{"compound": "Ag2Cu7(100) slab", "space_group": "C2/m", "system": "10.4 Å film", "method": "HSE06", "density of states within about 0.2 eV of the Fermi level [states/eV per atom]": 0.244}